Simulation summary

At the DFT-HSE06 level, ordered SrPb2Te1.5Se1.5 in C2/m shows a calculated bandgap of 1.56 eV.
According to DFT (LDA), a 2D form of CaSb2F12 in P-1 (1 layer) has a calculated bandgap of 4.55 eV.
In experiments on bulk ZnSe (F-43m), the band gap is 2.8 eV (bulk). At the DFT-r2SCAN level, the (100) surface of ZnSe in Pmmn (4.0 Å film) shows a calculated bandgap of 3.00 eV.
At the DFT-HSE06 level, the (11-20) surface of PdNi2Si4 in R-3m (9.1 Å film) shows a calculated bandgap of 0.00 eV.